DFT results

lanthanum cobalt carbide LaCoC (space group #14)
functional: r2SCAN
absolute value of the nuclear quadrupole coupling constant of cobalt: 86.9 MHz
highest-frequency Co NQR line: 18.6 MHz
main component V$_{zz}$ of the EFG tensor at C: 2.82 ×10²¹ V/m²
η of the EFG at C: 0.75

Sr2SmCu2TaO8 (space group P4/mmm)
functional: r2SCAN+U
absolute value of the nuclear quadrupole coupling constant of copper: 73.5 MHz
highest-frequency Cu NQR line: 36.7 MHz
main component V$_{zz}$ of the EFG tensor at Ta: -9.53 ×10²¹ V/m²
η of the EFG at Ta: 0.00
absolute value of the nuclear quadrupole coupling constant of tantalum: 731 MHz
highest-frequency Ta NQR line: 157 MHz

SrCaZrTiO$_{6}$ (space group #216)
functional: r2SCAN
absolute value of the nuclear quadrupole coupling constant of oxygen: 0.633 MHz
highest-frequency O NQR line: 0.178 MHz

rubidium gold gallium hydride Rb$_{2}$AuGaH$_{6}$ (space group #8)
functional: r2SCAN
absolute value of the nuclear quadrupole coupling constant of gallium: 5.73 MHz
highest-frequency Ga NQR line: 3.09 MHz

barium strontium cobalt oxide BaSr$_{2}$CoO$_{5}$ (space group #140)
functional: r2SCAN+U
absolute value of the nuclear quadrupole coupling constant of strontium: 56.2 MHz
highest-frequency Sr NQR line: 9.32 MHz
main component V$_{zz}$ of the EFG tensor at Co: -2.55 ×10²¹ V/m²
η of the EFG at Co: 0.00
absolute value of the nuclear quadrupole coupling constant of cobalt: 25.9 MHz
highest-frequency Co NQR line: 5.56 MHz

scandium cobalt silicide ScCoSi$_{2}$ (space group #62)
functional: r2SCAN
absolute value of the nuclear quadrupole coupling constant of cobalt: 24.7 MHz
highest-frequency Co NQR line: 5.12 MHz

strontium zirconium rhodium antimonide Sr$_{2}$ZrRh$_{4}$Sb$_{3}$ (space group #115)
functional: r2SCAN
absolute value of the nuclear quadrupole coupling constant of zirconium: 29.8 MHz
highest-frequency Zr NQR line: 8.93 MHz

CaVSi$_{4}$O$_{11}$ (space group #33)
functional: r2SCAN+U
absolute value of the nuclear quadrupole coupling constant of vanadium: 9.32 MHz
highest-frequency V NQR line: 1.99 MHz

BaNi (space group Cmcm)
functional: r2SCAN
absolute value of the nuclear quadrupole coupling constant of nickel: 5.89 MHz
highest-frequency Ni NQR line: 3.15 MHz

La12Ni6Au (space group Im-3)
functional: r2SCAN
absolute value of the nuclear quadrupole coupling constant of nickel: 26.0 MHz
highest-frequency Ni NQR line: 13.5 MHz
main component V$_{zz}$ of the EFG tensor at Au: 0.00 ×10²¹ V/m²

Sc3AlGe2 (space group Immm)
functional: r2SCAN
absolute value of the nuclear quadrupole coupling constant of germanium: 23.6 MHz
highest-frequency Ge NQR line: 3.63 MHz

intermetallic EuPdIn (space group #62)
functional: r2SCAN
absolute value of the nuclear quadrupole coupling constant of palladium: 145 MHz
highest-frequency Pd NQR line: 41.6 MHz
main component V$_{zz}$ of the EFG tensor at In: -8.30 ×10²¹ V/m²
η of the EFG at In: 0.08
absolute value of the nuclear quadrupole coupling constant of indium: 155 MHz
highest-frequency In NQR line: 25.8 MHz

intermetallic Sc$_{3}$Ru$_{2}$PdIn$_{3}$ (space group #189)
functional: r2SCAN
absolute value of the nuclear quadrupole coupling constant of ruthenium: 64.0 MHz
highest-frequency Ru NQR line: 19.2 MHz
main component V$_{zz}$ of the EFG tensor at Pd: 5.92 ×10²¹ V/m²
η of the EFG at Pd: 0.00
absolute value of the nuclear quadrupole coupling constant of palladium: 94.5 MHz
highest-frequency Pd NQR line: 28.4 MHz

La2NiSb4 (space group P-4m2)
functional: r2SCAN+rVV10
absolute value of the nuclear quadrupole coupling constant of nickel: 3.10 MHz
highest-frequency Ni NQR line: 1.55 MHz

intermetallic TiNi$_{2}$Pd$_{3}$ (space group #65)
functional: r2SCAN
absolute value of the nuclear quadrupole coupling constant of nickel: 4.36 MHz
highest-frequency Ni NQR line: 2.30 MHz

barium palladium silver germanide BaPdAgGe$_{2}$ (space group #119)
functional: r2SCAN
absolute value of the nuclear quadrupole coupling constant of palladium: 65.7 MHz
highest-frequency Pd NQR line: 19.7 MHz
main component V$_{zz}$ of the EFG tensor at Ag: 3.64 ×10²¹ V/m²
η of the EFG at Ag: 0.00
main component V$_{zz}$ of the EFG tensor at Ge: 6.08 ×10²¹ V/m²
η of the EFG at Ge: 0.30

CaLaPt2Zn4 (space group Amm2)
functional: r2SCAN
absolute value of the nuclear quadrupole coupling constant of lanthanum: 33.1 MHz
highest-frequency La NQR line: 7.08 MHz

GaVF6 (space group R-3)
functional: r2SCAN+U
absolute value of the nuclear quadrupole coupling constant of vanadium: 10.3 MHz
highest-frequency V NQR line: 2.20 MHz
main component V$_{zz}$ of the EFG tensor at F: 12.3 ×10²¹ V/m²
η of the EFG at F: 0.11

MnZnGa2 (space group P4/mmm)
functional: r2SCAN
absolute value of the nuclear quadrupole coupling constant of zinc: 6.29 MHz
highest-frequency Zn NQR line: 1.89 MHz
main component V$_{zz}$ of the EFG tensor at Ga: 4.26 ×10²¹ V/m²
η of the EFG at Ga: 0.36
absolute value of the nuclear quadrupole coupling constant of gallium: 17.6 MHz
highest-frequency Ga NQR line: 9.01 MHz

intermetallic Mn$_{2}$Pd$_{3}$Zn (space group #10)
functional: r2SCAN
absolute value of the nuclear quadrupole coupling constant of zinc: 4.97 MHz
highest-frequency Zn NQR line: 1.33 MHz

Sr5Co2N4 (space group P4/ncc)
functional: r2SCAN
absolute value of the nuclear quadrupole coupling constant of nitrogen: 1.02 MHz
highest-frequency N NQR line: 0.906 MHz

Zr2AlN (space group R-3m)
functional: r2SCAN
absolute value of the nuclear quadrupole coupling constant of aluminum: 19.4 MHz
highest-frequency Al NQR line: 5.83 MHz
main component V$_{zz}$ of the EFG tensor at N: -0.13 ×10²¹ V/m²
η of the EFG at N: 0.00
absolute value of the nuclear quadrupole coupling constant of nitrogen: 0.064 MHz
highest-frequency N NQR line: 0.048 MHz

potassium manganese zirconium telluride K$_{2}$MnZr$_{2}$Te$_{6}$ (space group #12)
functional: r2SCAN+rVV10
absolute value of the nuclear quadrupole coupling constant of manganese: 4.61 MHz
highest-frequency Mn NQR line: 1.38 MHz
main component V$_{zz}$ of the EFG tensor at Zr: -1.78 ×10²¹ V/m²
η of the EFG at Zr: 0.18
absolute value of the nuclear quadrupole coupling constant of zirconium: 7.56 MHz
highest-frequency Zr NQR line: 2.25 MHz

intermetallic TaNb (space group #65)
functional: r2SCAN
absolute value of the nuclear quadrupole coupling constant of niobium: 9.00 MHz
highest-frequency Nb NQR line: 1.48 MHz

intermetallic Sc$_{2}$MgAu$_{4}$In (space group #166)
functional: r2SCAN
absolute value of the nuclear quadrupole coupling constant of magnesium: 1.90 MHz
highest-frequency Mg NQR line: 0.571 MHz
main component V$_{zz}$ of the EFG tensor at In: 2.13 ×10²¹ V/m²
η of the EFG at In: 0.00
absolute value of the nuclear quadrupole coupling constant of indium: 39.8 MHz
highest-frequency In NQR line: 6.64 MHz

Hf2Pd3Cu2 (space group C2/m)
functional: r2SCAN
absolute value of the nuclear quadrupole coupling constant of copper: 8.55 MHz
highest-frequency Cu NQR line: 4.56 MHz

NiAs-type chromium antimonide (space group #194)
functional: r2SCAN
absolute value of the nuclear quadrupole coupling constant of antimony: 93.3 MHz
highest-frequency Sb NQR line: 28.0 MHz

Au$_{2}$B$_{2}$Se$_{3}$S (space group #5)
functional: r2SCAN
absolute value of the nuclear quadrupole coupling constant of sulfur: 22.3 MHz
highest-frequency S NQR line: 11.4 MHz

CaAu6Ga (space group P4/mmm)
functional: r2SCAN
absolute value of the nuclear quadrupole coupling constant of gallium: 12.5 MHz
highest-frequency Ga NQR line: 6.24 MHz

manganese tantalum vanadium oxide MnTaVO$_{6}$ (space group #163)
functional: r2SCAN+U
absolute value of the nuclear quadrupole coupling constant of tantalum: 1049 MHz
highest-frequency Ta NQR line: 225 MHz
main component V$_{zz}$ of the EFG tensor at V: 0.64 ×10²¹ V/m²
η of the EFG at V: 0.00
absolute value of the nuclear quadrupole coupling constant of vanadium: 0.805 MHz
highest-frequency V NQR line: 0.172 MHz

scandium chromium gold carbide Sc$_{2}$CrAuC (space group #123)
functional: r2SCAN
absolute value of the nuclear quadrupole coupling constant of chromium: 55.2 MHz
highest-frequency Cr NQR line: 27.6 MHz
main component V$_{zz}$ of the EFG tensor at C: -2.16 ×10²¹ V/m²
η of the EFG at C: 0.00

lanthanum nickel zinc phosphide La$_{2}$Ni$_{3}$ZnP$_{4}$ (space group #115)
functional: r2SCAN
absolute value of the nuclear quadrupole coupling constant of zinc: 1.26 MHz
highest-frequency Zn NQR line: 0.379 MHz